{"formula": "monoclinic HfO2", "case": "point defect Li_Hf, defect charge -2, electron spin 1/2, point symmetry ~C1", "xc": "r2SCAN on HSE06 geometries", "remark": "this charge is never the stable one", "net unpaired spin on all hafnium atoms combined [electrons]": -0.03, "net unpaired spin on all lithium atoms combined [electrons]": 0.00, "net unpaired spin on all oxygen atoms combined [electrons]": 1.03}